Simulation summary

Formula & Space group & Theory & Net magnetic moment [μB/atom] \\
\hline
rhombohedral intermetallic Co₂Ni₃ & R3̄m & r2SCAN meta-GGA & 1.17 \\